First-principles data

Crystal  Space group  Case  Theory  Remark  Result  expt.
MgNiF4  Cmmm, No. 65  (100) slab, film thickness 6.6 Å  DFT (PBEsol)  doubtful: it includes the strain energy of another functional's geometry  surface energy 0.67 J m⁻²  -
epsilon-Ag3Sn  -  (100) slab, film thickness 4.8 Å  vdW-DF-C09  -  E_vac − EF 4.41 eV  -
beta-Sn3N4  P63/m  -  DFT (PBEsol)  -  modulus of rigidity (Hill average) 31.38 GPa; Hill-averaged Young's modulus 86.29 GPa; single-crystal elastic constant C11 142.8 GPa; single-crystal elastic constant C12 108.9 GPa; single-crystal elastic constant C13 71.42 GPa; single-crystal elastic constant C33 257.8 GPa  Sn3N4 (γ, spinel, Fd-3m): shear modulus 64 GPa (nanoindentation)
BiInSe3  P21/m, No. 11  sheet, 1L nanosheet  PBE+D3(BJ)  -  valence band maximum below the vacuum level 5.71 eV  -
Rb2SbCl6  Fm-3m, No. 225  (111) slab, film thickness 11.7 Å  DFT (PBEsol)  -  nearest-neighbor distance averaged over all atoms 2.721 Å; distance between the top and bottom atomic planes of the slab 8.706 Å; shortest interatomic distance 2.503 Å  -
MgZn3S2Se2  P3m1, No. 156  (11-20) slab, film thickness 4.0 Å  DFT (r2SCAN)  -  valence band maximum below the vacuum level 6.41 eV  -
In2Ga4Se3S3  Cm, No. 8  sheet, 1L nanosheet  r²SCAN+D3(BJ)  -  nearest-neighbor distance averaged over all atoms 2.406 Å; distance between the outermost atomic planes 5.085 Å; lattice parameter a 3.742 Å; cell parameter along the b axis 19.52 Å  -
antifluorite lithium selenide  -  (110) slab, film thickness 17.0 Å  PBE+D3(BJ)  -  valence band maximum below the vacuum level 5.21 eV  -
ZrSn2S6  C2/m, No. 12  -  MACE-MPA-0+D3(BJ) (machine-learned potential)  -  E_f -0.88 eV atom⁻¹  -
BiSbI6  R3, No. 146  -  PBEsol+D3  -  electron band mass 0.49 m_e  -
MgCuO2  Pmn21, No. 31  (100) slab, film thickness 8.3 Å  DFT (PBE)  -  DOS near EF (about ±0.2 eV) 0.553 states/eV per atom; spin polarization around the Fermi energy -35.73 %; largest on-site spin moment 0.365 Bohr magnetons  -
FePd  R-3m  -  DFT (r2SCAN)  -  DOS near EF (about ±0.4 eV) 0.823 states/eV per atom; spin polarization around the Fermi energy -66.75 %; largest on-site spin moment 3.234 Bohr magnetons  FePd (CuAu (L1_0) type, ordered, P4/mmm): ordered moment 2.9 μB (for Fe, extrapolated to 0 K, neutron diffraction and magnetization)